We ran HISS on a Ga dangling bond (backed by three N) with Ge in place of the Ga near the interface of HfO2 on GaN(0001) (0.7 Å into the GaN from interface 1, the Ga face, (0001), of GaN against HfO2) (remark: one site in one model; shallow levels aren't counted) and found that its lowest-energy charge state with the Fermi level at the GaN valence band edge is 2 e and its stable charge state at the CBM of GaN is 0.00 e.
We ran r2SCAN on r2SCAN+rVV10 geometries on one Kr atom in amorphous HfAl2O5 (at one cell's bottleneck, in a ring of 1 Al, 4 Hf and 5 O atoms, centred 1.61 Å from the nearest atom of the undisturbed glass, closest contact Kr to Al 2.43 Å) (remark: not checked against measurements; a learned potential made the glass; bonds of the glass change; a lower path may be missing) and found that its permeation activation energy E_P (maximum along the most favorable pathway through the glass, measured from the free gas) is 8.00 eV and its diffusion barrier (highest point on the lowest-barrier path through the glass, relative to the lowest-energy site) is 5.88 eV.
We ran BEEF-vdW on rev-vdW-DF2 geometries on an ordered monolayer of the alcohol C8H18O (R-OH → RO* + ½ H2, R = octyl) on bare Cu(100) (5.26 molecules per nm², 2 per cell) (remark: not checked against measurements) and found that its reaction energy per molecule relative to the uncoated surface and gas-phase molecules (negative = favorable) is -0.48 eV and its substrate work function before coating is 4.73 eV.
When a complex of antisite gallium on the arsenic sublattice and the arsenic vacancy (GaAs–VAs) in cubic GaAs (net spin 1 μB at charge 0 and 0 μB at charge -1, in a metastable form at charge -1) is calculated with HISS (remark: such values missed their lab check), the full width at half maximum of the emission band at 0 K for electron capture at charge 0 is 0.14 eV and the photoluminescence linewidth at 0 K for recombination of a valence-band hole with the defect in charge state -1 is 0.13 eV.
When an ordered alloy with silver at a site fraction x = 1/16 on the ruthenium sublattice of Ru (P63/mmc) (neutral Ru15Ag cell of symmetry P-6m2, in tension along [0001], other stresses relaxed) is calculated with DFT (r2SCAN) (remark: run without spin, though a magnetic state lies lower at the highest stress), the Cauchy stress at 1% tensile strain is 5.02 GPa, the Cauchy stress at 2.5% tensile strain is 12.0 GPa, the Cauchy stress at 5% tensile strain is 21.8 GPa, the Cauchy stress at 7.5% tensile strain is 28.3 GPa, the Cauchy stress at 8.8% tensile strain is 30.2 GPa and the Cauchy stress at 10% tensile strain is 30.7 GPa.
We ran DFT (PBEsol) on Cu substituting for Ti at the Σ13 (510)[001] symmetric tilt grain boundary in rock-salt TiN (one solute atom per 0.91 nm²) (remark: not checked against measurements; the solute relaxes over 1 Å off that site) and found that its solute segregation energy to the energetically preferred site from a substitutional site in bulk TiN (negative if bound) is -0.73 eV.
We ran DFT (r2SCAN) on a vacancy of O next to interstitial H in MgO (Fm-3m) (charge +1, atom: Mg with 5 O at 2.02 to 2.08 Å, 2.2 Å from the defect) (remark: the H fills the vacancy) and found that its ground-state Bader charge of Mg is 1.66 e and its shift in the QTAIM atomic charge of Mg from its value in the defect-free crystal is -0.01 e.
We ran DFT (r2SCAN) on a free-standing (0001) nanofilm (thickness 3.02 nm) of MoP (P-6m2) (19 atomic layers, both faces Mo-terminated, with 5.5 O atoms/nm² adsorbed in an ordered layer on the top face) (remark: not checked against measurements) and found that its adsorption energy per O atom relative to ½ O2 (negative = bound, no ZPE) is -4.30 eV.
We ran DD-PBE0 on HSE06 geometries on La on Hf's site in HfO2 (Pca21) (charge +2, spin 3/2, about C1 symmetry, nucleus: La with 8 O at 2.28 to 2.95 Å, part of the defect, 4.67 Å from the atom with the most spin) (remark: a lower, rearranged state exists; the ground state is unsure; the defect's images may have set the spin's place; the electron may be partly the host's own) and found that its Voronoi atomic spin population ρ is 0.044 electrons.
When B_C + H near the 4H-SiC/SiO2 interface (polar faces) (6.4 Å into the 4H-SiC from interface 1, the Si face, (0001), of 4H-SiC against SiO2) is calculated with DFT (r2SCAN) (remark: one site in one model; the passivant doesn't stay bonded at the defect; not checked against measurements), the binding energy relative to an isolated H atom with the Fermi level at the conduction band minimum of 4H-SiC (positive = bound) is 0.80 eV.
When the reaction of Co(CH2CHCH2)* with H* forming Co* and CH3CHCH2* on Co/Si-terminated CoSi2(110) is calculated with rev-vdW-DF2 (remark: this method puts whole depositions too far uphill), the ΔE_rxn (species adsorbed separately) is -0.83 eV.
We ran r2SCAN+rVV10//rev-vdW-DF2 on CO2* dissociation to CO* + O* at the (100) surface of iridium (remark: the same calculation in rev-vdW-DF2 missed its lab check) and found that its E_TS − E_IS, with the adsorbed reactant as initial state is 0.20 eV and its transition-state energy relative to the gas-phase reactant is -0.39 eV.
We ran r2SCAN ΔSCF on r2SCAN+rVV10 geometries on a C atom (bonded to 2 H, C and Al; one of 3 alike) of intact adsorbed Al(iBu)3 on hydroxylated α-Al2O3(0001) surface with 15.3 bridging OH groups per nm² (coverage 0.73 per nm²) (remark: its lab check passed, but had no case like this) and found that its C 1s binding energy (referenced to the vacuum level of the adsorbate-free surface, calibrated to one measured line) is 287.29 eV.
When the reaction Si-C + H2S → Si-SH + H-C of one molecule with one Si-C bond in hydrogenated amorphous silicon carbide (SiC:H) with 42% H (modelled as Si40C44H60) (at one 1.88 Å bond picked as typical, with the attacked Si bonded to 4 C, and the leaving C to 2 H and 2 Si at angles of 107°, 108° and 111° to the bond) is calculated with transition-state theory on r2SCAN+rVV10 (remark: not checked against measurements; the glass is a bond-switching model; no tunnelling or back reaction), the log10 of the pre-exponential factor in s⁻¹ at 25 °C, including the zero-point contribution is 11.3, the base-10 logarithm of the unimolecular rate constant in s⁻¹ for reaction of the pre-reactive complex at 400 °C is -10.5, the log₁₀ k_eff (effective rate per bond in s⁻¹, equilibrium with 1 bar gas, 400 °C) is -16.4, the log10 of the pre-exponential factor in s⁻¹ at 400 °C, including the zero-point contribution is 11.6, the base-10 logarithm of the unimolecular rate constant in s⁻¹ for reaction of the pre-reactive complex at 900 °C is -1.0 and the log₁₀ k_eff (effective rate per bond in s⁻¹, equilibrium with 1 bar gas, 900 °C) is -7.1.
When a C atom (in C8H20N2OTa; bonded to 2 H, N and C; C-N 1.46 Å, C-C 1.52 Å) of the adsorbed product of the step O-Ta(NtBu)(NEt2)2* + H2O → O-Ta(NtBu)(NEt2)(OH)* + HNEt2 (earlier: Ta(NtBu)(NEt2)3 binds at O-H and loses NEt2 as HNEt2) on OH-terminated amorphous Ta2O5 (4.7 OH nm⁻²) (coverage 0.79 per nm²) is calculated with r2SCAN ΔSCF on r2SCAN+rVV10 geometries (remark: its lab check passed, but had no case like this; one small patch, and a learned potential made the glass; the surface is metastable, as it has a lower form; the product may have lower forms), the C 1s binding energy (referenced to the vacuum level of the adsorbate-free surface, calibrated to one measured line) is 290.10 eV.
When the ligand transfer F* + AlCl3 → Cl* + AlFCl2, which hands Cl to a top Mg atom (originally bonded to 5 F) on MgF2 (110) (1.58 nm² cell) is calculated with r2SCAN+rVV10 (remark: the ligand ends on another atom), the zero-point vibrational energy correction to the overall reaction energy, separated reactants to separated products is 0.00 eV.